Calculations on Al2RuO6 (P4_2/mnm) with r2SCAN yield a volume per atom of 9.4 Å³/atom.
With rev-vdW-DF2, we obtain for BiInSe3 (R3m) a volume per atom of 27.3 Å³/atom.